First-principles data

Crystal	Symmetry	System	Functional	Result	experiment
Cu2ZnSiS4 (CZSiS)	Pmn2_1	under uniaxial strain of +0.75% in the [001] direction	r2SCAN+D3(BJ)-ATM	calculated lowest direct band-gap energy E_dir 1.774 eV	unstrained Cu2ZnSiS4 (wurtz-stannite, Pmn21): smallest direct gap = 3.32 eV (300 K)
Ti3In	Pm-3m	-	RPA@r2SCAN	E_f -0.15 eV per atom	-